{"formula": "Bi16O25", "sg": "I-42m", "xc": "DFT-r2SCAN", "electron density of states mass [m_e]": 4.6, "effective density of conduction states at 300 K [per cm³]": 2.4e+20, "distance to the next conduction band of its spin [eV]": 0.00, "distance to the conduction bottom of the other spin [eV]": 1.41, "hole mass [m_e]": 5.7, "hole density of states mass [m_e]": 2.5}